According to r²SCAN+rVV10, SiSF₈ [R3m] has an average volume per atom of 14.3 Å³/atom.